Computed values

Calculations on PdPtB2 in I-4m2 (pressure: 4.5 GPa) with AM05 yield a density of states N(E) averaged over approximately E_F ± 0.2 eV of 0.157 states/eV per atom and a mean carrier speed at the Fermi energy of 6.066 10⁵ m/s.

Calculations on AuPd2Al4 in Cmmm with HSE06 yield a density of states N(E) averaged over approximately E_F ± 0.2 eV of 0.232 states/eV per atom.

With optPBE-vdW, we obtain for Pd8Zn in I4/mmm a density of states N(E) averaged over approximately E_F ± 0.2 eV of 1.324 states/eV per atom.

Calculations on Ba2InAuAs2 in P-6m2 with r2SCAN yield a density of states N(E) averaged over approximately E_F ± 0.2 eV of 0.541 states/eV per atom.

With HSE06, we obtain for ZrTaSe2Te2 in P3m1 (on the lattice of ZrPtSe2Te2) a density of states N(E) averaged over approximately E_F ± 0.2 eV of 0.432 states/eV per atom.

With r2SCAN, we obtain for ZrVSi in P4/nmm a density of states N(E) averaged over approximately E_F ± 0.2 eV of 0.457 states/eV per atom, an unscreened plasma energy averaged over polarisation directions of 3.661 eV, a bare in-plane plasma frequency ω_p,ab of 4.084 eV, a c-axis Drude plasma frequency of 2.619 eV, a mean ρ_0 × λ over crystal directions of 17.00 10⁻¹⁶ Ω m² and a ρλ figure of merit for basal-plane transport of 13.73 10⁻¹⁶ Ω m².

Calculations on Ti3Au in P4/mmm with SCAN yield a density of states N(E) averaged over approximately E_F ± 0.2 eV of 0.982 states/eV per atom and a mean carrier speed at the Fermi energy of 2.057 10⁵ m/s.

Calculations on LaRuAsO in P4/nmm with PBEsol yield a density of states N(E) averaged over approximately E_F ± 0.2 eV of 0.269 states/eV per atom.

With HSE06, we obtain for TiMoGe2Si2 in Amm2 (uniaxially strained by -1% along [001]) a density of states N(E) averaged over approximately E_F ± 0.2 eV of 0.330 states/eV per atom, an energy relative to the unstrained structure of 1.587 meV per atom and an applied uniaxial stress (σ > 0 for tension) of -3.563 GPa.

Calculations on PdAuIn2 in Fm-3m (on the lattice of PdNiIn2) with BEEF-vdW yield a density of states N(E) averaged over approximately E_F ± 0.2 eV of 0.222 states/eV per atom and a mean carrier speed at the Fermi energy of 12.25 10⁵ m/s.

Calculations on YHfNi in P4/nmm with r²SCAN+rVV10 yield a density of states N(E) averaged over approximately E_F ± 0.2 eV of 0.929 states/eV per atom.

With r2SCAN, we obtain for ScNi2Ge2 in I4/mmm a density of states N(E) averaged over approximately E_F ± 0.2 eV of 0.703 states/eV per atom.

Calculations on VSe in P-6m2 (in the unit cell of TiSe) with r2SCAN yield a density of states N(E) averaged over approximately E_F ± 0.2 eV of 1.034 states/eV per atom and a mean carrier speed at the Fermi energy of 2.626 10⁵ m/s.

With r2SCAN, we obtain for Ag3Ga in Pm-3m (-0.8% biaxial strain parallel to (111)) a density of states N(E) averaged over approximately E_F ± 0.2 eV of 0.298 states/eV per atom, a mean carrier speed at the Fermi energy of 12.01 10⁵ m/s, an energy relative to the unstrained structure of 1.130 meV per atom and an average in-plane stress (tensile positive) of -1.315 GPa.

With HSE06, we obtain for In2SnS in R-3m a density of states N(E) averaged over approximately E_F ± 0.2 eV of 0.380 states/eV per atom, a mean carrier speed at the Fermi energy of 9.632 10⁵ m/s, a C11 of 53.36 GPa, a C12 of 52.75 GPa, a C13 of 40.70 GPa and a C33 of 57.96 GPa.

Calculations on AgSn2 in P63/mmc (on the lattice of AgIn2) with HSEsol yield a density of states N(E) averaged over approximately E_F ± 0.2 eV of 0.360 states/eV per atom.

With r2SCAN, we obtain for Ta2NiIrPt2Zn2 in C222 a density of states N(E) averaged over approximately E_F ± 0.2 eV of 0.591 states/eV per atom.

With PBEsol, we obtain for MoSi2-type Au2Al (ε_biax = +1% in the (001) plane, all other strains zero) a density of states N(E) averaged over approximately E_F ± 0.2 eV of 0.245 states/eV per atom, a mean carrier speed at the Fermi energy of 11.45 10⁵ m/s, an energy relative to the unstrained structure of 3.058 meV per atom and an average in-plane stress (tensile positive) of 2.943 GPa.

With r²SCAN+rVV10, we obtain for Sc3CoAl3Si2 in P-62m a density of states N(E) averaged over approximately E_F ± 0.2 eV of 0.313 states/eV per atom.

Calculations on Heusler ScCu2In in Fm-3m (-1% biaxial strain in the (001) plane) with r²SCAN+D3(BJ)-ATM+SOC yield a density of states N(E) averaged over approximately E_F ± 0.2 eV of 0.343 states/eV per atom, a mean carrier speed at the Fermi energy of 6.189 10⁵ m/s, an energy relative to the unstrained structure of 1.330 meV per atom and an average in-plane stress (tensile positive) of -1.315 GPa.

Calculations on ScIrZn2 in I4/mmm with r2SCAN yield a density of states N(E) averaged over approximately E_F ± 0.2 eV of 0.319 states/eV per atom, a mean carrier speed at the Fermi energy of 7.147 10⁵ m/s, an unscreened plasma energy averaged over polarisation directions of 5.505 eV, a bare in-plane plasma frequency ω_p,ab of 5.900 eV, a c-axis Drude plasma frequency of 4.614 eV and a mean ρ_0 × λ over crystal directions of 12.61 10⁻¹⁶ Ω m².

With rev-vdW-DF2, we obtain for ZrTiZnGa in I-4m2 a density of states N(E) averaged over approximately E_F ± 0.2 eV of 0.808 states/eV per atom and a mean carrier speed at the Fermi energy of 3.195 10⁵ m/s.

With r2SCAN, we obtain for SrSi2 in P4/nmm a density of states N(E) averaged over approximately E_F ± 0.2 eV of 0.492 states/eV per atom, an unscreened plasma energy averaged over polarisation directions of 5.131 eV, a bare in-plane plasma frequency ω_p,ab of 5.995 eV, a c-axis Drude plasma frequency of 2.667 eV, a mean ρ_0 × λ over crystal directions of 14.72 10⁻¹⁶ Ω m² and a ρλ figure of merit for basal-plane transport of 11.38 10⁻¹⁶ Ω m².

Calculations on BeCuAgGeTe4 in I-4 with r2SCAN yield a density of states N(E) averaged over approximately E_F ± 0.2 eV of 0.144 states/eV per atom.